First-principles data

| Crystal | Symmetry | Case | Functional | Remark | Result |
|---|---|---|---|---|---|
| Zr_Hf in free-standing monolayer 1T-HfSe2 | - | - | HSE | - | lowest-energy charge state for a mid-gap Fermi level 0.00 e; only stable defect charge 0.00 e |
| amorphous 1:4:1 indium-gallium-zinc oxide | - | O atom (neighbours Ga at 1.90 Å (which has 4 O), Ga at 1.91 Å (3 O), Zn at 2.07 Å (3 O), Zn at 2.20 Å (4 O); 2.7 Å from the defect) at an O vacancy holding one H (charge 0; as H on metal; the missing O was bonded to 1 In, 1 Ga and 2 Zn; nearest metals Zn at 1.7 Å, Zn at 1.9 Å, Ga at 2.2 Å, In at 2.4 Å and Ga at 3.5 Å) | LAK on r²SCAN geometries | not checked against measurements; a learned potential made the glass; this form is never the stable one in HSE06 | ¹⁷O isotropic hyperfine coupling constant -81.0 MHz; ¹⁷O HFC tensor principal value of least magnitude -71.0 MHz; principal value of A(¹⁷O) with the second-largest magnitude -71.0 MHz; largest-magnitude principal value of the ¹⁷O hyperfine tensor -102 MHz |
| gaseous SiCl(OSiH3) | - | name: chloro(siloxo)silicon | binary-encounter-Bethe (BEB) theory on Hartree-Fock orbitals with an ωB97M-V threshold | not checked against measurements | total ionisation cross section σ_ion for 10 eV electrons 0.0184 Å²; total ionisation cross section σ_ion for 12 eV electrons 0.389 Å²; total ionisation cross section σ_ion for 15 eV electrons 1.58 Å²; total ionisation cross section σ_ion for 20 eV electrons 4.23 Å²; total ionisation cross section σ_ion for 30 eV electrons 7.94 Å²; total ionisation cross section σ_ion for 50 eV electrons 10.7 Å² |
| α-cristobalite SiO2(101) with 4.9 single silanols per nm², after replacing 4.9 OH per nm² by F | - | 1.63 nm² cell | rev-vdW-DF2//r²SCAN+rVV10 | - | vacuum level offset between the modified and unmodified surfaces (modified minus unmodified), referenced to the bulk-like region of the slab 1.05 eV |
| bare Ru(0001) slab | - | reaction [C5H7O2]* + HfCp2Cl2 → Cl* + [C5H7O2]Hf(C5H5)2Cl* (HfCp2Cl2 = dichlorobis(cyclopentadienyl)hafnium) at a full inhibitor layer of acetylacetone (enol) (bound by Hacac → C5H7O2* + ½ H2; 2.5 per nm²), less one molecule per cell,, 1.57 nm² slab cell, gas phase at 10 Pa | transition-state theory on rev-vdW-DF2//r²SCAN+rVV10 | not checked against measurements; the product can fall back, so it assumes a further step that takes 1 s; with estimated vibrations | base-10 logarithm of the per-site net rate in s⁻¹ at 150 °C, assuming no competing reactions -1.0; base-10 logarithm of the per-site net rate in s⁻¹ at 250 °C, assuming no competing reactions -3.6; base-10 logarithm of the per-site net rate in s⁻¹ at 350 °C, assuming no competing reactions -5.3 |
| amorphous Al2O3 with 7.2 OH/nm² | - | reaction CF3COOH → O2CCF3* + H*, 1.11 nm² slab cell, gas phase at 10 Pa | transition-state theory on HSE06-D3(BJ)//r²SCAN+rVV10 | r2SCAN+rVV10 missed its lab check on sticking probabilities; one patch of a glass that a learned potential made; other bonds change too; the slab has a lower form; with estimated vibrations | log10(k/s⁻¹) from the adsorbed state at 250 °C 11.7 |
| P42/nmc Hf0.5Zr0.5O2 containing 12.5 cation% Al, 6.25 cation% Si and compensating vacancies on 3.12% of O sites | - | 0 GPa, Hf13Zr13Al4Si2O62 quasirandom supercell, single configuration | HSE | the same calculation in r2SCAN+rVV10 missed its lab check; the tetragonal cell is distorted, and is tetragonal only on average; linear only in small fields | mean static k value at fixed strain 23.7; lowest principal low-frequency permittivity at constant strain, electronic plus ionic 19.1; intermediate principal static dielectric constant at constant strain 25.3; largest principal static dielectric constant at fixed strain 26.8 |
| monoclinic ZrO2 | P21/c | Ir on Zr's site, in its lowest form at each charge | DD-r²SCAN | the supercell may bias an open shell's anisotropy; not checked against measurements | dE_f/dε for biaxial strain in the (001) plane, tension positive, q = 0 106 meV/%; dE_f/dε (uniaxial stress ∥ [100], tensile ε > 0, q = 0) -7 meV/% |
| bond scission of adsorbed CCHCHC that gives CCHCC* and H* on cobalt (0001) | - | - | harmonic transition-state theory on rev-vdW-DF2 | this method missed its lab check on barriers | log10 k_fwd (s⁻¹) at 200 °C 0.2; log10 k_fwd (s⁻¹) at 300 °C 2.5; log10 k_fwd (s⁻¹) at 400 °C 4.1; log10 of the backward rate constant in site⁻¹ s⁻¹ at 300 °C and unit coverages 4.5 |
| the gas-phase dissociative electron attachment e⁻ + CFClBr2 → CFBr2⁻ + Cl | - | - | ωB97M-V//ωB97X-D3(BJ) | not checked against measurements | thermochemical threshold at 0 K 0.89 eV |
| amorphous HfO2 with 6.7 OH/nm² | - | reaction O-H* + Ta(NMe2)5 → O-Ta(NMe2)4* + HNMe2 (Ta(NMe2)5 = pentakis(dimethylamido)tantalum), slab cell with a surface area of 1.19 nm² | r²SCAN+rVV10 | one patch of a glass that a learned potential made | product-state length of the newly formed Ta–O bond 2.02 Å |
| transition state of the gas-phase ligand metathesis of TaF5 with SiH2I2 yielding TaF4I and SiH2FI | - | singlet-state reaction | ωB97X-D3(BJ) | - | magnitude of the imaginary vibrational frequency 138 cm⁻¹; sum of Hirshfeld atomic charges Σq over the fragment from reactant 1 -0.09 e |
| beta-Si3N4 | P63/m | C on Si's site next to Ge on Si's site, charge 0, atom: C with 4 N at 1.50 to 1.56 Å, part of the defect | PBEsol ΔSCF on r²SCAN geometries | such values missed their lab check | C 1s core-level shift with respect to C_Si in the 0 charge state 0.01 eV |
| octafluorocyclobutane adsorbed on AlN(0001), with NH2 on three in four of the top Al atoms and NH3 on the rest | - | not dissociated, surface concentration 1.00E14 cm-2 | r²SCAN+rVV10 | not checked against measurements; the slab has an unscreened polarization field | E_slab+ads − E_slab − E_ads,free -0.40 eV |
| bare Pnma-NiSi(010) (shortest cell edge along b) | - | C atom (bonded to O, and to Ni of the surface) of intact adsorbed CO, coverage 0.89 × 10¹⁴ cm⁻² | RPBE ΔSCF on r²SCAN+rVV10 geometries | not checked against measurements; the thin slab distorts; the surface is metastable, as it has a lower form | C 1s core-electron binding energy shift (ΔCEBE) relative to C bound to O in an isolated CO molecule once the adsorbate-free substrate's work function is added -5.56 eV |
| gas-phase reaction AlBr3(NMe3) → AlBr3 + NMe3 | - | - | ωB97M-V//PBE0-D3(BJ) | this method missed its lab check | bond dissociation enthalpy at 298 K 178.8 kJ/mol; Gibbs free energy of reaction at 298 K and 1 bar 126 kJ/mol; Gibbs free energy of reaction at 500 K and 1 bar 89 kJ/mol; Gibbs free energy of reaction at 700 K and 1 bar 53 kJ/mol |